With LAK on r²SCAN geometries, we obtain for an O atom (bonded to 3 In and 1 Zn; 2.80 Å from the defect) at an O vacancy holding two H (charge 0; as two H on metals; the missing O was bonded to 2 In, 1 Ga and 1 Zn; nearest metals Ga at 2.1 Å, In at 2.2 Å, Zn at 2.3 Å, In at 2.5 Å and Zn at 3.2 Å) in am-InGaZnO4 (remark: such values missed their lab check; a learned potential made the glass) a nuclear quadrupole coupling constant C_Q of ¹⁷O of -1.30 MHz.